tetragonal AlAgCa$_{6}$ [I4/mmm, tetragonal] by r²SCAN -> imaginary part of the dielectric constant due to interband transitions at 3 eV 3.9, imaginary part of the dielectric constant due to interband transitions at 5 eV 3.0
rhombohedral Be$_{8}$CoTi$_{3}$ [R3m, rhombohedral] by r²SCAN -> imaginary part of the dielectric constant due to interband transitions at 0.5 eV 65, imaginary part of the dielectric constant due to interband transitions at 0.75 eV 54, imaginary part of the dielectric constant due to interband transitions at 1 eV 42, imaginary part of the dielectric constant due to interband transitions at 1.25 eV 30, imaginary part of the dielectric constant due to interband transitions at 1.5 eV 31, imaginary part of the dielectric constant due to interband transitions at 2 eV 27